GGA-PBEsol predicts that fluorite TiO2 (Fm-3m) has a theoretical electronic band gap of 1.06 eV. Experimentally, TiO2 (TiO2(B)) has a band gap of 3.0 eV (n-type).